{"formula": "C₈H₁₆CdCl₄N₆", "sg": "P1̄", "xc": "r²SCAN+rVV10", "conduction-band effective mass [mₑ]": 39.00}
{"formula": "Ba2CaCrN4", "sg": "Pmmn", "xc": "r2SCAN meta-GGA", "conduction-band effective mass [mₑ]": 0.99}
{"formula": "GaPO₃S", "sg": "P1", "xc": "r2SCAN meta-GGA", "conduction-band effective mass [mₑ]": 0.52}
{"formula": "Rb₂LiVI₆", "sg": "C2/m", "xc": "r²SCAN+U+rVV10", "conduction-band effective mass [mₑ]": 4.60}
{"formula": "KFeZrSe₃", "sg": "P2₁/m", "xc": "r²SCAN+rVV10", "conduction-band effective mass [mₑ]": 0.87}
{"formula": "Na₂Co₂TeO₆", "sg": "C2/m", "xc": "r²SCAN+U", "conduction-band effective mass [mₑ]": 0.53}
{"formula": "Na₃Sc₂USe₆", "sg": "C2/m", "xc": "r2SCAN meta-GGA", "conduction-band effective mass [mₑ]": 0.60}
{"formula": "Ca(OH)₂", "sg": "C2/c", "xc": "r2SCAN meta-GGA", "conduction-band effective mass [mₑ]": 0.50}
{"formula": "RbBaAsSe₄", "sg": "P2₁/m", "xc": "r²SCAN+rVV10", "conduction-band effective mass [mₑ]": 0.75}
{"formula": "Ba₂Ti₃Se₈", "sg": "C2/m", "xc": "r²SCAN+rVV10", "conduction-band effective mass [mₑ]": 1.40}
{"formula": "TiNb2O7", "sg": "Cm", "xc": "r2SCAN meta-GGA", "conduction-band effective mass [mₑ]": 0.91}
{"formula": "ilmenite-type ZnSiO₃", "xc": "r2SCAN meta-GGA", "conduction-band effective mass [mₑ]": 0.37}
{"formula": "Cs₂SiH₅F", "sg": "I4mm", "xc": "r2SCAN meta-GGA", "conduction-band effective mass [mₑ]": 0.57}
{"formula": "Ba₂SeO₅", "sg": "I4mm", "xc": "r2SCAN meta-GGA", "conduction-band effective mass [mₑ]": 0.68}
{"formula": "Tl2VBr5", "sg": "Cmcm", "xc": "r²SCAN+U+rVV10", "conduction-band effective mass [mₑ]": 22.00}
{"formula": "Na₂Sr₃PbO₆", "sg": "C2/m", "xc": "r2SCAN meta-GGA", "conduction-band effective mass [mₑ]": 0.46}